| compound | symmetry | system | method | remark | result | observed |
|---|---|---|---|---|---|---|
| HfZrSbAs | P-6m2 | (11-20) surface, 3.9 Å film | r²SCAN | - | surface formation energy 1.0 J m⁻² | - |
| InSbTe₂ | R3m | (112̄0) slab, 6.4 Å thick | PBEsol | - | mean NN distance 2.890 Å; z_max − z_min of the slab's atomic positions 4.223 Å; separation of the closest pair of atoms 2.786 Å | - |
| MnS₂ | R3̄m | 2D sheet, thickness 1 layer | LDA | - | electronic density of states near the Fermi level (within about 0.2 eV) 0.505 states/eV per atom; electron spin polarization in an energy window around EF -25.32 %; largest single-site spin moment (m_max) 2.343 Bohr magnetons; MAE per atom (> 0 for easy axis) -0.080 meV per atom; magnetocrystalline anisotropy energy per unit film area (positive for an easy axis) -0.450 mJ/m²; orbital moment of the most magnetic element 0.001 Bohr magnetons | - |
| Li₂Ga₂SeS₃ | C2 | - | PBEsol | - | ΔEf -1.0 eV/atom | - |
| AgInSn | R3m | (11-20) surface, 8.4 Å film | HSE12s | doubtful: it includes the strain energy of another functional's geometry | surface formation energy 0.3 J m⁻² | - |
| SnBr₂ | P6₃/m | (0001) slab, 8.8 Å thick | PBEsol | - | calculated bandgap energy 2.7 eV | bulk SnBr2 (Pnma): band gap = 3.4 eV |
| BiTaO₄ | P1̄ | Zr_Bi (site 2 of 2), 1 out of 4 | r²SCAN | - | a-axis lattice constant 5.434 Å; lattice constant b 7.765 Å; lattice parameter c 7.659 Å; average bond length at the dopant site (7 nearest neighbors) 2.214 Å; volume change per atom -3.635 % | - |
| Mo₃SnS₆Se₂ | P3m1 | Al_Sn, 1 out of 4 | BEEF-vdW | doubtful: it includes the strain energy of another functional's geometry | ΔE_sub -2.1 eV | - |
| Co₂GaAl | Fm3̄m | - | r²SCAN | - | electronic density of states near the Fermi level (within about 0.2 eV) 0.498 states/eV per atom; mean Fermi speed 2.858 10⁵ m/s | - |
| LiPdH | P4/mmm | (110) surface, 15.6 Å film | r2SCAN-L | doubtful: it includes the strain energy of another functional's geometry | surface formation energy 0.9 J m⁻² | - |
| Cd₃Zn₄O₇ | Cm | Cu_Zn (site 3 of 4), 1 out of 12 | r2SCAN+rVV10 | - | ΔE_sub 2.5 eV | - |
| V₅Si | Cmmm | (100) slab, 4.1 Å thick | r²SCAN | - | mean NN distance 2.424 Å; z_max − z_min of the slab's atomic positions 2.519 Å; separation of the closest pair of atoms 2.373 Å | - |
| In₂GaN₃ | P31m | V_Ga×, cell size N_atoms = 36 | HSE06 | - | calculated maximum bandgap in the neighbourhood of the Fermi energy 0.799 eV; calculated E_LUMO − E_HOMO 0.799 eV; net spin magnetisation per cell 3 Bohr magnetons; largest single-site spin moment (m_max) 0.582 Bohr magnetons | - |
| CaMg₈Y₃ | P3m1 | V_Y× (next to 12 Mg and 4 Y), vs. pure elements, 36 atoms/cell | HSE06 | doubtful: it includes the strain energy of another functional's geometry | formation energy 2.0 eV | - |
| Ba₂Y₂Ge₂O | I4/mmm | - | SevenNet-0 (machine-learned potential) | - | lowest zone-center optical phonon frequency (negative if imaginary) -64.32 cm^-1 | - |
| Co3Sn7 | Im-3m | neutral Sn vacancy (4-fold site), 40-atom cell, Co-rich | HSE06 | doubtful: it includes the strain energy of another functional's geometry | formation energy 1.2 eV | - |
| ScZrZn2 | Fm-3m | neutral Zr-on-Sc antisite, 32-atom cell | HSE06 | - | electronic density of states near the Fermi level (within about 0.4 eV) 0.565 states/eV per atom | - |
| Cu₂InAlS₂Se₂ | C2 | (100) slab, 13.8 Å thick | vdW-DF3-opt2 | - | calculated bandgap energy 0.9 eV | - |
| MgCd₂STe₂ | Cm | (010) slab, 8.8 Å thick | r²SCAN | - | calculated bandgap energy 2.4 eV | - |
| LaAgGa₆ | P4/mmm | V_Ag×, cell size N_atoms = 32 | r2SCAN+SOC | - | electronic density of states near the Fermi level (within about 0.4 eV) 0.278 states/eV per atom | - |
| TiPd | - | (100)-oriented film, ~11 Å thick | MS-B86bl | - | electronic density of states near the Fermi level (within about 0.2 eV) 1.182 states/eV per atom | - |
| Ba2SbSnP | P21/m | - | r²SCAN | - | average volume per atom 38 Å³ per atom | - |
| SC16 GaAs | Pa3̄ | Sc_Ga, 1 out of 16 | HSE06 | doubtful: it includes the strain energy of another functional's geometry | ΔE_sub -1.3 eV | - |
| Y₂IrRh | Fm3̄m | Au_Ir, 1 out of 8 | r²SCAN | - | electronic density of states near the Fermi level (within about 0.4 eV) 0.411 states/eV per atom | - |
| CaLa2CSn | P2/m | In substituting for Sn, 1 in 6 | MS-PBEl | - | electronic density of states near the Fermi level (within about 0.4 eV) 0.480 states/eV per atom | - |
| HfZr4TiN6 | P3m1 | Se substituting for N (site 1 of 6), 1 in 18 | BEEF-vdW | doubtful: it includes the strain energy of another functional's geometry | ΔE_sub 3.3 eV | - |
| Hf₆VBi₂ | P31m | Cd_Bi, 1 out of 6 | PBEsol | - | ΔE_sub 0.8 eV | - |
| Ti4SiC2S | Amm2 | - | SevenNet-l3i5 (machine-learned potential) | - | average volume per atom 13 Å³ per atom | - |
| Ga5Al3As4Sb4 | Cm | - | PET-OMat-S (machine-learned potential) | - | ΔEf -0.2 eV/atom | - |
| Sc₄ZnC₂Bi | P6̄m2 | W_Sc (site 2 of 2), 1 out of 16 | r2SCAN+SOC | - | ΔE_sub 0.6 eV | - |
| DyAgSi | P6̄2m | - | PBEsol | - | a-axis lattice constant 6.940 Å; lattice parameter c 4.180 Å; ρ_calc 8.529 g/cm³; mean NN distance 2.756 Å; separation of the closest pair of atoms 2.663 Å | - |
| Ag2TeS | Cmc21 | (100) surface, 11.1 Å film | r²SCAN | - | E_vac − E_VBM 5.0 eV | - |